DFT results

We ran r2SCAN on Sc5Se6 (space group C2/m) (remark: metallic, and in good metals electrons carry most of the heat) and found that its electronic thermal conductivity κ_e at room temperature estimated using the Wiedemann-Franz law is 21 W/(m·K), its B/G ratio is 1.48, its longitudinal sound velocity is 5.30 km s⁻¹, its speed of sound (transverse waves) is 3.16 km s⁻¹, its average sound velocity is 3.50 km s⁻¹, its characteristic Debye temperature Θ is 373 K and its minimal lattice thermal conductivity (k_min) is 0.83 W/(m·K). When SnCa2Ge2 (space group P4/mbm, #127) is calculated with r2SCAN (remark: metallic, and in good metals electrons carry most of the heat), the electronic thermal conductivity κ_e at room temperature estimated using the Wiedemann-Franz law is 19 W/(m·K), the B/G ratio is 1.75, the longitudinal sound velocity is 4.33 km s⁻¹, the speed of sound (transverse waves) is 2.46 km s⁻¹, the average sound velocity is 2.74 km s⁻¹, the characteristic Debye temperature Θ is 280 K and the minimal lattice thermal conductivity (k_min) is 0.61 W/(m·K). We ran r2SCAN on CuMoTi2 (space group P4/mmm, #123) (remark: metallic, and in good metals electrons carry most of the heat) and found that its electronic thermal conductivity κ_e at room temperature estimated using the Wiedemann-Franz law is 23 W/(m·K), its B/G ratio is 3.79, its longitudinal sound velocity is 5.40 km s⁻¹, its speed of sound (transverse waves) is 2.39 km s⁻¹, its average sound velocity is 2.69 km s⁻¹, its characteristic Debye temperature Θ is 325 K and its minimal lattice thermal conductivity (k_min) is 0.93 W/(m·K). When RhLi4H4 (space group I4/m, #87) is calculated with r2SCAN (remark: metallic, and in good metals electrons carry most of the heat), the electronic thermal conductivity κ_e at room temperature estimated using the Wiedemann-Franz law is 47 W/(m·K), the B/G ratio is 1.46, the longitudinal sound velocity is 5.36 km s⁻¹, the speed of sound (transverse waves) is 3.20 km s⁻¹, the average sound velocity is 3.55 km s⁻¹, the characteristic Debye temperature Θ is 511 K and the minimal lattice thermal conductivity (k_min) is 1.5 W/(m·K).